* Ru at the Σ11 (332)[1-10] symmetric tilt grain boundary in bcc Mo, 1.07 solute atoms per nm²: r2SCAN meta-GGA (remark: this method missed its lab check) energy change on moving the solute from its most stable bulk Mo site to the most stable segregation site (negative if bound) -1.33 eV